Calculated properties

SnB2O3F2 [P31m] / r2SCAN+rVV10 / density: 4.60 g/cm³ / energy above competing phases: -32 meV/atom / cohesive energy: 5.87 eV/atom
monoclinic intermetallic Y2Rh2Al [C2/c, no. 15] / r2SCAN / magnetic moment: 0.00 μB per atom
(110) orthorhombic strontium cobalt nitride SrCoN surface [Cmcm, no. 63] / RPBE / adsorption energy of H by RPBE: -0.08 eV
rhombohedral Al1 As1 O4 [R32, no. 155] / QSGW / calculated band gap: 8.93 eV
cubic Hf1 O8 Te3 [Ia-3, no. 206] / PBE0 / formation energy: -1.65 eV per atom
orthorhombic sodium aluminum fluoride NaAlF4 [Cmcm, no. 63] / DD-r2SCANH / excess of the least direct gap over the band gap by DD-r2SCANH: 0.00 eV
tetragonal potassium lithium telluride KLiTe [P4/nmm, no. 129], Sb-for-Te substitution (Sb_Te) / r2SCAN+rVV10, against HSE06's band edges / defect's acceptor level, above the valence-band top: 1.30 eV
trigonal lithium platinum fluoride Li2PtF6 [P-31m, no. 162] / r2SCAN / mean surface energy of the equilibrium shape: 0.42 J/m² / share of the equilibrium shape on its main form of face: 53 % / flatness of the equilibrium shape: 1 / elongation of the equilibrium shape: 1.2 / sphericity of the equilibrium shape: 0.93 / formation energy of a 5 nm particle: -2.303 eV per atom